Simulation summary

| formula | symmetry | case | method | remark | result | experimental value |
|---|---|---|---|---|---|---|
| B1 sodium iodide | - | neutral F interstitial defect (F_i), supercell size: 32 atoms | DFT-LDA | - | theoretical widest gap near the Fermi level 3.628 eV; theoretical gap between filled and empty levels 0.000 eV | undoped NaI (rock salt, Fm-3m): band gap 5.9 eV (mostly low-temperature values) |
| LiNbF6 (lithium hexafluoroniobate) | R-3 | - | GGA-PBE | - | theoretical widest gap near the Fermi level 5.454 eV; theoretical gap between filled and empty levels 5.454 eV | - |
| CaPbMo2O8 | I-4 | - | RPBE | - | theoretical widest gap near the Fermi level 2.781 eV; theoretical gap between filled and empty levels 2.781 eV | - |
| InAlO3 | P63/mmc | Mg incorporated on the Al sublattice (Mg_Al), on 1 of 6 sublattice sites | HSE06+D3(BJ) | - | theoretical widest gap near the Fermi level 3.352 eV; theoretical gap between filled and empty levels 0.000 eV; net spin moment of the cell 1 μB; largest spin moment on one atom 0.172 μB | - |
| ordered AlAs0.5P0.5 | P-4m2 | neutral antisite Al on the As sublattice (Al_As), supercell size: 32 atoms | HSE | - | theoretical widest gap near the Fermi level 0.626 eV; theoretical gap between filled and empty levels 0.626 eV; net spin moment of the cell 1.99 μB; largest spin moment on one atom 0.174 μB | - |
| 6H-SiC | P63mc | neutral O interstitial, 48-atom cell | GGA-PBEsol | - | theoretical widest gap near the Fermi level 1.424 eV; theoretical gap between filled and empty levels 1.424 eV | undoped SiC (6H, P63mc): band gap 2.86 eV (300 K) |
| ordered AuCl0.5Br0.5 | I41md | neutral antisite Cl on the Br sublattice (Cl_Br), 32-atom supercell at -2.4% (001) epitaxial strain | HSE06@PBE | - | theoretical widest gap near the Fermi level 2.886 eV; theoretical gap between filled and empty levels 2.886 eV | - |
| ordered Sn0.25Ge0.125Si0.625 | Amm2 | neutral antisite Sn on the Ge sublattice (Sn_Ge), supercell size: 32 atoms | HSE | - | theoretical widest gap near the Fermi level 0.493 eV; theoretical gap between filled and empty levels 0.493 eV | - |
| ordered Mg0.5Zn0.5O | Pmn21 | Al incorporated on the Mg sublattice (Al_Mg), with 25% aluminum, at +2% equibiaxial strain parallel to the (001) plane ({0001} in the hexagonal setting) | GGA-PBEsol | - | theoretical widest gap near the Fermi level 1.463 eV; theoretical gap between filled and empty levels 0.000 eV | Mg0.5Zn0.5O (alloy): band gap 4.5 eV (film) |
| InGa3S4 | P3m1 | Cl substituting for S (site 2 of 4), 1 in 16 | vdW-DF-cx | doubtful: the moment doesn't fit the electron count, so bands are partly filled on this k-mesh | theoretical widest gap near the Fermi level 0.615 eV; theoretical gap between filled and empty levels 0.000 eV | - |
| ZnSiN2 (zinc silicon nitride) | R3m | - | HSE06@PBE | - | theoretical widest gap near the Fermi level 2.061 eV; theoretical gap between filled and empty levels 2.061 eV | - |
| LaSi2TaO8 | I-4m2 | neutral vacant Si site (Va_Si) (site 1 of 2), supercell size: 36 atoms | GGA-PBEsol | - | theoretical widest gap near the Fermi level 1.863 eV; theoretical gap between filled and empty levels 1.863 eV | - |
| ordered Ga0.75Al0.25As | P3m1 | neutral antisite Ga on the Al sublattice (Ga_Al), supercell size: 32 atoms | GGA-PBEsol | - | theoretical widest gap near the Fermi level 0.548 eV; theoretical gap between filled and empty levels 0.548 eV | Ga0.75Al0.25As (alloy, F-43m): band gap 1.81 eV (film, 300 K, direct, reflectivity) |
| beta-gallium sesquiselenide | - | - | WC | - | theoretical widest gap near the Fermi level 1.057 eV; theoretical gap between filled and empty levels 1.057 eV | band gap 2.04 eV (β, 77 K, indirect, electroabsorption) |
| SnSe2O6 | P21/c | - | HSE06@PBE | - | theoretical widest gap near the Fermi level 4.776 eV; theoretical gap between filled and empty levels 4.776 eV | - |
| InGaO3 | P63/mmc | Ge substituting for Ga, 1 in 6 | PBE+D3 | - | theoretical widest gap near the Fermi level 0.961 eV; theoretical gap between filled and empty levels 0.000 eV | undoped InGaO3 (β-Ga2O3 type, C2/m): band gap 3.3 eV (approximate) |
| Ta2O5 (ditantalum pentoxide) | Cmmm | neutral O self-interstitial (O_i), supercell size: 28 atoms | GGA-PBEsol | - | theoretical widest gap near the Fermi level 2.128 eV; theoretical gap between filled and empty levels 2.128 eV | undoped Ta2O5 (phase not stated): band gap 4.0 eV |
| Ge5SiN8 | F-43m | neutral O interstitial, 28-atom cell | HSE06@PBE | - | theoretical widest gap near the Fermi level 2.199 eV; theoretical gap between filled and empty levels 2.199 eV | - |
| Ga2AlP2As | I-4m2 | - | GGA-PBEsol | - | theoretical widest gap near the Fermi level 1.330 eV; theoretical gap between filled and empty levels 1.330 eV | - |
| Ni3SO6 | R3 | N incorporated on the O sublattice (N_O) (4-fold site), on 1 of 24 sublattice sites | r²SCAN+rVV10 | not the ground state | theoretical widest gap near the Fermi level 0.565 eV; theoretical gap between filled and empty levels 0.461 eV | - |
| BiSb3S3Te3 | - | Se incorporated on the Te sublattice (Se_Te) (site 1 of 3) in a sheet, on 1 of 6 sublattice sites | HSE06@PBE | - | theoretical widest gap near the Fermi level 1.258 eV; theoretical gap between filled and empty levels 1.258 eV | - |
| wollastonite-1A (monocalcium silicate) | - | - | HSE06@PBE | - | theoretical widest gap near the Fermi level 6.656 eV; theoretical gap between filled and empty levels 6.656 eV | - |
| Sn3Ge2SiN8 | Pm | Sb incorporated on the Sn sublattice (Sb_Sn) (site 3 of 3), on 1 of 9 sublattice sites | GGA-PBE | - | theoretical widest gap near the Fermi level 0.621 eV; theoretical gap between filled and empty levels 0.000 eV | - |
| TiSnS3Se | P3m1 | neutral antisite Se on the Sn sublattice (Se_Sn), supercell size: 24 atoms | HSE | - | theoretical widest gap near the Fermi level 0.987 eV; theoretical gap between filled and empty levels 0.987 eV | - |